{"compound": "interstitial O in amorphous In-Zn oxide (In:Zn = 1:3)", "system": "at a site where it rests at charge 0 as a peroxide ion, with O bonded to Zn at 1.98 Å, Zn at 2.04 Å, Zn at 2.42 Å, and O bonded to Zn at 1.98 Å, Zn at 2.04 Å", "method": "HSE06 (relaxed in HSE06)", "remark": "a learned potential made the glass; not checked against measurements, and a related check on crystals missed; one site in one model", "effective correlation energy U [eV]": -1.13}
{"compound": "[MoOF₄···C₆H₅OH]‡ transition state on the gas-phase pathway to MoO(OC₆H₅)F₃ + HF", "system": "singlet path; second reactant: a molecular model of a phenolic hydroxyl; surface modeled: an oxidised carbon mask, or a resist", "method": "ωB97X-D3(BJ)", "H-F distance (forming bond) [Å]": 1.18, "H-F Mayer bond order (forming bond)": 0.45}
{"compound": "aqueous-phase reaction [Sn(NH₃)₃(H₂O)₂]²⁺ + NH₃ → [Sn(NH₃)₄]²⁺ + 2 H₂O", "method": "ωB97M-V/SMD//B3LYP-D4 with 12 explicit outer waters", "remark": "this method missed its lab check; the method's mean absolute error on like measurements is 1.8 log units", "log10 of the binding constant at 25 °C": 0.6, "standard Gibbs energy of reaction at 25 °C [kJ/mol]": -3.2}
{"compound": "sinoite (disilicon dinitride oxide)", "system": "interstitial H neighboring an O antisite on the N site, charge +1, spin 1/2, about C1 symmetry, nucleus: O with 2 Si at 1.61 to 1.62 Å, 2.42 Å from the atom with the most spin", "method": "DFT-HSE06", "remark": "this charge is never the stable one", "principal ¹⁷O hyperfine value (smallest in size) [MHz]": -13.1, "principal ¹⁷O hyperfine value (middle in size) [MHz]": -13.1, "principal ¹⁷O hyperfine value (largest in size) [MHz]": -24.4, "core-polarization part of the isotropic ¹⁷O hyperfine coupling [MHz]": 2.55}
{"compound": "ZrAl", "space_group": "Cmcm", "system": "randomly placed Al atoms on Zr sites, 6.2 per 100 lattice sites, or 12% of the Zr sites", "method": "DFT-PBEsol", "density [g/cm³]": 4.86, "volume change from the perfect crystal with as many sites (uncertain by 0.5 points or more) [%]": -2.1}
{"compound": "ordered Hf₀.₅Zr₀.₅O₂", "space_group": "Pc", "system": "substitutional La impurity at the Hf site, polar orthorhombic phase, Hf and Zr in alternate (001) planes, charge 0, spin 1/2, about C1 symmetry, nucleus: O with 1 Hf at 2.02 Å, 1 Zr at 2.15 Å, 1 O at 2.28 Å and 1 La at 2.51 Å, 2.28 Å from the atom with the most spin", "method": "DFT-HSE06", "remark": "a lower, rearranged state exists; the defect's images may have set the spin's place", "principal ¹⁷O hyperfine value (smallest in size) [MHz]": 14.5, "principal ¹⁷O hyperfine value (middle in size) [MHz]": 15.8, "principal ¹⁷O hyperfine value (largest in size) [MHz]": -175, "core-polarization part of the isotropic ¹⁷O hyperfine coupling [MHz]": 54.5}
{"compound": "Y-doped wurtzite GaN with Y on 33.3% of cation sites", "system": "(0001) thin film, in-plane biaxial strain +3%, one Ga₃₂Y₁₆N₄₈ quasirandom supercell, homogeneous ferroelectric switching along the path through the planar h-BN-like configuration", "method": "DFT-PBEsol", "spontaneous polarization (half the charge switched along c) [μC/cm²]": 90.0}
{"compound": "amorphous indium gallium zinc oxide with an atomic ratio of In:Ga:Zn = 3:1:1", "system": "14 Ga atoms, melt-quench model no. 4, without defects", "method": "DFT-r2SCAN", "remark": "such values missed their lab check; a learned potential made the glass", "mean size of the quadrupole coupling C_Q of ⁷¹Ga (over all) [MHz]": 19.9, "mean size of the quadrupole coupling C_Q of ⁷¹Ga (over the 12 bonded to 4 O) [MHz]": 21.2}